{"compound": "Ti3AlC2", "space_group": "P63/mmc", "system": "Sb substituting for Ti (3-fold site), 1 in 24", "method": "DFT-HSE06", "density of states within about 0.4 eV of the Fermi level [states/eV per atom]": 0.242}
{"compound": "MgSc₂Pt₂", "space_group": "P4/mbm", "system": "neutral interstitial platinum, cell size N_atoms = 30", "method": "revTPSS", "density of states within about 0.4 eV of the Fermi level [states/eV per atom]": 0.634}
{"compound": "Ba₂AgGa₄Ge₃", "space_group": "P4̄m2", "method": "HISS", "density of states within about 0.4 eV of the Fermi level [states/eV per atom]": 0.274}
{"compound": "Zr₃Ta₂Ti₃Si₈", "space_group": "Pm", "system": "neutral titanium vacancy defect (site 1 of 3), cell size N_atoms = 32", "method": "r2SCAN+SOC", "density of states within about 0.4 eV of the Fermi level [states/eV per atom]": 0.397}
{"compound": "Y₂Ni₄ZnAs₃", "space_group": "P4̄m2", "system": "neutral interstitial nickel, cell size N_atoms = 30", "method": "DFT-HSE06", "density of states within about 0.4 eV of the Fermi level [states/eV per atom]": 0.341}
{"compound": "Mg₇Sb", "space_group": "P6̄m2", "method": "rSCAN", "remark": "doubtful", "density of states within about 0.4 eV of the Fermi level [states/eV per atom]": 0.372}
{"compound": "Fe13Ge3", "space_group": "Pm-3m", "method": "BEEF-vdW", "density of states within about 0.4 eV of the Fermi level [states/eV per atom]": 0.869, "spin polarisation near the Fermi level [%]": -31.99, "largest spin moment on one atom [μB]": 2.544}
{"compound": "L12 PtCu₃", "system": "lead on the platinum site, substitution level 1/8", "method": "DFT-HSE06", "density of states within about 0.4 eV of the Fermi level [states/eV per atom]": 0.190}